First-principles data

SevenNet-0 (machine-learned potential) predicts that ReCo3 [P63/mmc] has a Hill-averaged shear modulus GH of 60.18 GPa, a Hill Young's modulus EH of 169.2 GPa, a C11 of 387.7 GPa, a C12 of 270.2 GPa, a C13 of 236.6 GPa and a C33 of 415.8 GPa.
MACE-MPA-0 (machine-learned potential) gives Ta1 W2 [Fd-3m, no. 227] a Hill-averaged shear modulus GH of 94.82 GPa, a Hill Young's modulus EH of 255.9 GPa, a C11 of 391.6 GPa, a C12 of 229.4 GPa, a C44 of 105.2 GPa and a Hill-averaged Poisson ratio of 0.349.
PET-OMAD-S (machine-learned potential) predicts that C4 Si2 V1 W1 [P3m1, no. 156] has a Hill-averaged shear modulus GH of 75.95 GPa, a Hill Young's modulus EH of 204.2 GPa, a C11 of 345.8 GPa, a C12 of 133.7 GPa, a C13 of 151.6 GPa and a C33 of 418.4 GPa.
EAM (force field) predicts that Mo1 Ta2 Ti1 [Fm-3m, no. 225] has a Hill-averaged shear modulus GH of 63.80 GPa, a Hill Young's modulus EH of 170.4 GPa, a total energy with respect to the Immm structure of 13.01 meV/atom, a Hill-averaged Poisson ratio of 0.336, an isotropic aggregate VP of 4.619 km s⁻¹ and a vt (polycrystal) of 2.297 km s⁻¹.
optB88-vdW gives MoOCl4 [I4] a Hill-averaged shear modulus GH of 11.97 GPa, a Hill Young's modulus EH of 29.49 GPa, a C11 of 23.66 GPa, a C12 of 12.67 GPa and a C13 of 10.93 GPa.
MACE-MPA-0 (machine-learned potential) predicts that Ag2 Cu2 Ir2 Ni1 [P1, no. 1] (P1 ordering, 68% unlike pairs) has a Hill-averaged shear modulus GH of 46.96 GPa, a Hill Young's modulus EH of 128.2 GPa, a frequency of the highest optical mode at Γ in the computed cell of 210.3 cm⁻¹, an energy per atom referenced to the Cm-ordered phase with 82% unlike pairs of -26.02 meV/atom, a Hill-averaged Poisson ratio of 0.365 and an isotropic aggregate VP of 4.102 km s⁻¹.
SevenNet-0 (machine-learned potential) gives Ag8 Hf1 [I4/mmm, no. 139] a Hill-averaged shear modulus GH of 20.18 GPa, a Hill Young's modulus EH of 56.45 GPa, a C11 of 123.3 GPa, a C12 of 71.21 GPa, a C13 of 84.14 GPa and a C33 of 107.2 GPa.
MACE-MPA-0 (machine-learned potential) predicts that Al5 Co1 Pt2 [I4/mmm, no. 139] has a Hill-averaged shear modulus GH of 58.99 GPa, a Hill Young's modulus EH of 156.0 GPa, a C11 of 230.6 GPa, a C12 of 119.7 GPa, a C13 of 117.3 GPa and a C33 of 166.7 GPa.
r2SCAN meta-GGA gives Al2 Co2 Fe1 Ru1 Ti2 [P-4m2, no. 115] a Hill-averaged shear modulus GH of 142.0 GPa, a Hill Young's modulus EH of 348.0 GPa, a C11 of 398.6 GPa, a C12 of 118.3 GPa and a C13 of 115.6 GPa.
PET-MAD-S 1.6 (machine-learned potential) gives lanthanum hexaboride [Pm-3m, no. 221] a Hill-averaged shear modulus GH of 91.13 GPa, a Hill Young's modulus EH of 220.4 GPa, a C11 of 296.9 GPa, a C12 of 40.97 GPa, a C44 of 72.41 GPa and a Hill-averaged Poisson ratio of 0.209. When it is measured, the Young's modulus is 400 GPa, the C11 is 453.3 GPa (single crystal, 300 K, sound velocity), the C12 is 18 GPa (single crystal, 200 K, ultrasonic), the C44 is 84 GPa (single crystal, 200 K, ultrasonic) and the Poisson's ratio is 0.2.
PET-MAD-S 1.6 (machine-learned potential) predicts that Cu1 Mg1 Sc1 Zn1 [P-43m, no. 215] has a Hill-averaged shear modulus GH of 37.46 GPa, a Hill Young's modulus EH of 94.32 GPa, a frequency of the highest optical mode at Γ in the computed cell of 264.8 cm⁻¹, a total energy with respect to the F-43m-ordered phase of 35.50 meV/atom, a Hill-averaged Poisson ratio of 0.259 and an isotropic aggregate VP of 4.884 km s⁻¹.
GGA-PBEsol gives Al4 Ga1 N5 [Imm2, no. 44] a Hill-averaged shear modulus GH of 116.5 GPa, a Hill Young's modulus EH of 292.5 GPa, a Hill-averaged Poisson ratio of 0.255, a Vickers hardness HV from an empirical formula of 17.59 GPa and an isotropic aggregate VP of 9.584 km s⁻¹.
GGA-PBEsol gives Pb2 S3 Sn1 [P-3m1, no. 164] a Hill-averaged shear modulus GH of 33.31 GPa, a Hill Young's modulus EH of 84.29 GPa, a C11 of 102.0 GPa, a C12 of 30.70 GPa, a C13 of 46.59 GPa and a C33 of 86.42 GPa.
MACE-MPA-0 (machine-learned potential) predicts that Br1 I2 Na3 [P1, no. 1] (P1 ordering, 50% unlike pairs) has a Hill-averaged shear modulus GH of 1.22 GPa, a Hill Young's modulus EH of 3.53 GPa, a frequency of the highest optical mode at Γ in the computed cell of 171.5 cm⁻¹, a total energy with respect to the Imm2-ordered phase of 1.670 meV/atom, a Hill-averaged Poisson ratio of 0.453 and an isotropic aggregate VP of 2.320 km s⁻¹.
PET-OMat-S (machine-learned potential) predicts that Fe2Pd5Ni2Si [P4/mmm] has a Hill-averaged shear modulus GH of 55.80 GPa, a Hill Young's modulus EH of 149.5 GPa, a C11 of 223.7 GPa, a C12 of 102.2 GPa, a C13 of 137.3 GPa and a C33 of 194.4 GPa.
MACE-MPA-0 (machine-learned potential) predicts that Ag2 In1 Sn1 [P21/m, no. 11] (remark: doubtful: it relaxed to a cell whose proportions differ from the given one's by over 8%) has a Hill-averaged shear modulus GH of 6.97 GPa, a Hill Young's modulus EH of 19.98 GPa, a Hill-averaged Poisson ratio of 0.434, an isotropic aggregate VP of 2.658 km s⁻¹, a vt (polycrystal) of 0.909 km s⁻¹ and a θD from the mean sound velocity of 109.6 K.
PET-OMat-S (machine-learned potential) gives Co7 Mn1 [I4/mmm, no. 139] a Hill-averaged shear modulus GH of 49.18 GPa, a Hill Young's modulus EH of 134.5 GPa, a C11 of 312.6 GPa, a C12 of 36.02 GPa, a C13 of 158.1 GPa and a C33 of 189.1 GPa.
PET-OMAD-S (machine-learned potential) predicts that Ge6SSe4Te [Cm] has a Hill-averaged shear modulus GH of 26.24 GPa, a Hill Young's modulus EH of 65.34 GPa, a Hill-averaged Poisson ratio of 0.245, an isotropic aggregate VP of 3.718 km s⁻¹, a vt (polycrystal) of 2.160 km s⁻¹ and a θD from the mean sound velocity of 253.0 K.
PET-OMAD-S+D3(BJ) (machine-learned potential) gives Cd3Hg2Se4Te [R3m] a Hill-averaged shear modulus GH of 12.39 GPa, a Hill Young's modulus EH of 34.48 GPa, a C11 of 74.44 GPa, a C12 of 44.52 GPa, a C13 of 39.63 GPa and a C33 of 79.35 GPa.
PBEsol+D3(BJ) predicts that anticotunnite lithium sulphide has a Hill-averaged shear modulus GH of 30.86 GPa, a Hill Young's modulus EH of 76.78 GPa, a total energy with respect to the Fm-3m structure of 24.29 meV/atom, a Hill-averaged Poisson ratio of 0.244 and an isotropic aggregate VP of 6.936 km s⁻¹.
PET-OMat-S (machine-learned potential) predicts that Fe1 Mg1 Pd1 Pt1 [Pmm2, no. 25] has a Hill-averaged shear modulus GH of 55.77 GPa, a Hill Young's modulus EH of 147.6 GPa, a frequency of the highest optical mode at Γ in the computed cell of 356.3 cm⁻¹, a total energy with respect to the Pmmm-ordered phase of -2.409 meV/atom, a Hill-averaged Poisson ratio of 0.323 and an isotropic aggregate VP of 4.501 km s⁻¹.
PET-MAD-S 1.6 (machine-learned potential) gives Ba1 Bi1 [P-6m2, no. 187] (remark: doubtful) a Hill-averaged shear modulus GH of 18.79 GPa, a Hill Young's modulus EH of 46.35 GPa, a C11 of 54.11 GPa, a C12 of 26.24 GPa, a C13 of 5.99 GPa and a C33 of 75.91 GPa.
GGA-PBEsol predicts that Ge1 Pd1 S1 [Pca21, no. 29] has a Hill-averaged shear modulus GH of 62.91 GPa, a Hill Young's modulus EH of 162.2 GPa, a median energy of optical excitations of 2.213 eV, a Hill-averaged Poisson ratio of 0.289 and an isotropic aggregate VP of 5.519 km s⁻¹.
SevenNet-0 (machine-learned potential) predicts that dipotassium tellurate [I4/mmm, no. 139] has a Hill-averaged shear modulus GH of 39.44 GPa, a Hill Young's modulus EH of 97.87 GPa, a C11 of 164.1 GPa, a C12 of 19.77 GPa, a C13 of 27.84 GPa and a C33 of 99.06 GPa.
r2SCAN meta-GGA gives LaFe2Pb [P63/mmc] (remark: doubtful) a Hill-averaged shear modulus GH of 24.06 GPa, a Hill Young's modulus EH of 64.31 GPa, a C11 of 129.6 GPa, a C12 of 91.43 GPa, a C13 of 28.60 GPa and a C33 of 80.44 GPa.
PET-OMAD-S (machine-learned potential) gives Al1 Ga5 P4 Sb2 [P3m1, no. 156] a Hill-averaged shear modulus GH of 31.70 GPa, a Hill Young's modulus EH of 81.86 GPa, a C11 of 107.6 GPa, a C12 of 47.96 GPa, a C13 of 35.60 GPa and a C33 of 135.8 GPa.
GGA-PBEsol gives lanthanum(III) oxide [P-3m1, no. 164] (constrained to the Pu2O3 lattice) a Hill-averaged shear modulus GH of 63.40 GPa, a Hill Young's modulus EH of 172.6 GPa, a C11 of 337.2 GPa, a C12 of 237.6 GPa and a C13 of 166.1 GPa.
MACE-MPA-0 (machine-learned potential) gives Au4 Cu3 Hg1 [I4/mmm, no. 139] a Hill-averaged shear modulus GH of 22.82 GPa, a Hill Young's modulus EH of 64.23 GPa, a C11 of 141.2 GPa, a C12 of 99.99 GPa, a C13 of 107.8 GPa and a C33 of 129.5 GPa.
EAM (force field) predicts that Cu3 Ti1 [Pm-3m, no. 221] (constrained to the TiPd3 lattice) has a Hill-averaged shear modulus GH of 19.36 GPa, a Hill Young's modulus EH of 53.60 GPa, a C11 of 87.68 GPa, a C12 of 71.57 GPa, a C44 of 34.35 GPa and a Hill-averaged Poisson ratio of 0.384.
r2SCAN meta-GGA predicts that silver(I) selenide [Cmcm, no. 63] has a Hill-averaged shear modulus GH of 8.66 GPa, a Hill Young's modulus EH of 23.53 GPa, a Hill-averaged Poisson ratio of 0.358, an isotropic aggregate VP of 2.347 km s⁻¹ and a vt (polycrystal) of 1.102 km s⁻¹.
MACE-MPA-0 (machine-learned potential) gives Ag3 Co2 Ni3 [Amm2, no. 38] a Hill-averaged shear modulus GH of 48.94 GPa, a Hill Young's modulus EH of 130.9 GPa, a Hill-averaged Poisson ratio of 0.337, an isotropic aggregate VP of 4.605 km s⁻¹, a vt (polycrystal) of 2.283 km s⁻¹ and a θD from the mean sound velocity of 319.2 K.
MACE-MPA-0 (machine-learned potential) gives Co1 Cu3 Sc4 [P4/mmm, no. 123] a Hill-averaged shear modulus GH of 42.86 GPa, a Hill Young's modulus EH of 110.3 GPa, a C11 of 144.1 GPa, a C12 of 55.73 GPa, a C13 of 59.75 GPa and a C33 of 139.6 GPa.